SnZr3 (Pm-3m) | DFT-r2SCAN | DOS near EF (about ±0.2 eV): 1.069 states/eV per atom | mean carrier speed at the Fermi energy: 3.109 10⁵ m/s | isotropically averaged Drude plasma energy: 4.080 eV | mean ρ0 × λ over crystal directions: 12.28 10⁻¹⁶ Ω m²
ThSi2-type YSi2, ε_[100] = -3%, uniaxial | r2SCAN+D3(BJ)-ATM+SOC | DOS near EF (about ±0.2 eV): 0.357 states/eV per atom | uniaxial tensile stress (negative in compression): -2.282 GPa
Ru4Sr2Si3Ge (Amm2), P = 2.5 GPa | DFT-HSE06 | DOS near EF (about ±0.2 eV): 0.154 states/eV per atom
CrMoV2 (Fm-3m), under uniaxial strain of +1.5% in the [110] direction, other dimensions fixed | HISS | DOS near EF (about ±0.2 eV): 0.666 states/eV per atom | mean carrier speed at the Fermi energy: 6.176 10⁵ m/s | strain energy: 17.64 meV/atom | uniaxial tensile stress (negative in compression): 1.483 GPa
IrCu3Ag2 (P-3m1) | DFT-r2SCAN | DOS near EF (about ±0.2 eV): 0.518 states/eV per atom
SnTi2N (P63/mmc) | DFT (LDA) | DOS near EF (about ±0.2 eV): 0.711 states/eV per atom
ZnAu2Ag3 (P4/mmm), using the Mg3Au2Zn cell parameters | DFT-PBEsol | DOS near EF (about ±0.2 eV): 0.268 states/eV per atom | isotropically averaged Drude plasma energy: 7.854 eV | intraband plasma energy for polarisation parallel to the basal plane: 7.919 eV | ħω_p,c: 7.722 eV | mean ρ0 × λ over crystal directions: 9.663 10⁻¹⁶ Ω m² | (ρλ)_ab: 9.433 10⁻¹⁶ Ω m²
ZnPI (Cmcm) | r2SCAN+D3(BJ) | DOS near EF (about ±0.2 eV): 0.171 states/eV per atom
Pt3BaSi2 (P6/mmm), using the BaPt3Ge2 cell parameters | DFT-r2SCAN (remark: doubtful) | DOS near EF (about ±0.2 eV): 0.546 states/eV per atom
Ga3PAs2 (I4/mmm), on the lattice of In3PAs2 | TM | DOS near EF (about ±0.2 eV): 0.635 states/eV per atom
WB (I41/amd), using the VB cell parameters | HISS | DOS near EF (about ±0.2 eV): 0.199 states/eV per atom
Zr2B (R3m) | MS-B86bl | DOS near EF (about ±0.2 eV): 0.709 states/eV per atom